α-cristobalite SiO₂(101) slab bearing 4.9 single silanols (≡Si-OH) per square nanometer of surface, band of the bend of OH bonded to Si (the highest in wavenumber of 3 such; one mode per cell) at the reacting site before the step Hf-O-H* + HfCl4 → Hf-O-HfCl3* + HCl (earlier: HfCl4 binds at O-H and loses Cl as HCl, then H2O replaces the grafted group's Cl with OH, releasing HCl (three times)), slab model with a cell area of 1.6 nm² by DFT-PBEsol (remark: not checked against measurements; rough, from few k-points) → per-cell infrared absorption intensity summed over x and y in the surface plane 46 km/mol